DFT results

| crystal | symmetry | system | functional | remark | result | lab value |
|---|---|---|---|---|---|---|
| monoclinic ordered Sb2Se1.5Te1.5 | Cm | I dopant on a Te site (I_{Te}) (site 2 of 3), 1 out of 9 | r²SCAN+D3(BJ) | - | calculated widest gap near the Fermi level 0.522 eV; calculated gap between filled and empty levels 0.000 eV | undoped Sb2Se1.5Te1.5 (alloy): optical gap 0.09 eV (optical properties) |
| VMoRu | P4/nmm | (100) surface, 4.5 Å film | BEEF-vdW | - | spin polarisation near the Fermi level 23.34 %; largest spin moment on one atom 1.259 μB | - |
| rhombohedral ordered In0.6Al0.4Sb | R3m | - | HSE | - | volume 33 Å³ per atom | - |
| InGaAl2Sb4 | P-42m | neutral Sb interstitial, 32-atom cell, from the pure elements | BEEF-vdW | doubtful: it includes the strain energy of another functional's geometry | defect formation energy 1.1 eV | - |